AlN(0001) surface with three F atoms per four surface Al atoms, O atom (bonded to C, and to Al of the surface) of intact adsorbed acetic acid, adsorbed at an areal density of 1.00/nm² by HSE06 ΔSCF on r²SCAN+rVV10 geometries (remark: not checked against measurements; the slab has an unscreened polarization field; a bond of the surface opens) -> O 1s XPS chemical shift referenced to the O atom bonded to C in the free AcOH molecule 1.95 eV
hydroxyl-terminated hexagonal La$_{2}$O$_{3}$(0001) with a surface OH density of 10.0 nm⁻², O atom (bonded to Mo) of intact adsorbed MoO2Cl2, adsorbed at an areal density of 0.83/nm² by HSE06 ΔSCF on r²SCAN+rVV10 geometries (remark: its lab check passed, but had no case like this; one of several forms of this termination; the surface is metastable, as it has a lower form; partly dissociated, with a bond stretched by over 18%; the substrate's O line converged slowly; a bond of the surface opens; a little less sure, as it converged slowly) -> binding energy offset of the oxygen 1s photoemission peak from the substrate's own peak 2.36 eV